Calculated properties

We ran PET-OMAD-S (machine-learned potential) on RbAlSi (#194) and found that its formation energy is 0.02 eV atom⁻¹.
When SnPb5C4Ge2 (P1) is calculated with HSE06, the formation energy is 1.12 eV atom⁻¹.
We ran rev-vdW-DF2 on Ba2SrS3 (#164) and found that its formation energy is -2.32 eV atom⁻¹.
When Mg4TaNbN6 (C2) is calculated with r²SCAN+D3(BJ)-ATM, the formation energy is -1.32 eV atom⁻¹.
We ran mBEEF on ordered AgBr0.2I0.8 (#139) (remark: doubtful: it includes the strain energy of another functional's geometry) and found that its formation energy is -0.33 eV atom⁻¹.
When ZnAu2Al (P63/mmc) is calculated with r2SCAN, the formation energy is -0.24 eV atom⁻¹.
When YZr3Al8 (#160) is calculated with PBEsol, the formation energy is -0.53 eV atom⁻¹.
When Y2AlGaO4S2 (#107) is calculated with MACE-MPA-0+D3(BJ) (machine-learned potential), the formation energy is -2.75 eV atom⁻¹.
When Zn2SiTe4 (#121) is calculated with LAK, the formation energy is -0.36 eV atom⁻¹.
When InGa4P3As2 (#44) is calculated with HSE06, the formation energy is -0.45 eV atom⁻¹.
When Al3PAs2 (#156) is calculated with PBEsol, the formation energy is -0.48 eV atom⁻¹.
We ran r2SCAN on LaPtO4 (#2) and found that its formation energy is -1.66 eV atom⁻¹.
When Ta3Nb2Bi (#65) is calculated with HSE06, the formation energy is 0.04 eV atom⁻¹.
We ran PBEsol on SrMgTiPt2 (#119) and found that its formation energy is -0.70 eV atom⁻¹.
When RbLiTeF6 (P312) is calculated with PBEsol, the formation energy is -2.47 eV atom⁻¹.
We ran optB88-vdW on CdSnGeZnO4 (#6) and found that its formation energy is -1.36 eV atom⁻¹.
We ran HSE06 on Cu2InAlSe4 (#82) and found that its formation energy is -0.70 eV atom⁻¹.
We ran mBEEF on Ag3Cd2BiO6 (#12) and found that its formation energy is -0.84 eV atom⁻¹.
We ran LDA on palmierite-type Ba3Nb2O8 (remark: doubtful: it includes the strain energy of another functional's geometry) and found that its formation energy is -3.19 eV atom⁻¹.
We ran SCAN on ZnYAl4 (#164) and found that its formation energy is -0.18 eV atom⁻¹.
When ordered Hf0.5Ti0.5B2 (#71) is calculated with PBEsol, the formation energy is -1.08 eV atom⁻¹.
When Hf3CN (#160) is calculated with r²SCAN+D3(BJ)-ATM, the formation energy is -1.31 eV atom⁻¹.
When Na2InAlSe4 (#82) is calculated with r2SCAN, the formation energy is -1.12 eV atom⁻¹.
When La4Sb2S3 (#164) is calculated with HSE06+D3(BJ), the formation energy is -1.93 eV atom⁻¹.